Computed values

Formula  Space group  Case  Method  Median photon energy of the optical transitions [eV]
trigonal BiSeBr  P3m1, No. 156  -  OFR2  3.881
NaScW2O8  P-3m1  on the lattice of NaAlW2O8  MS0  8.269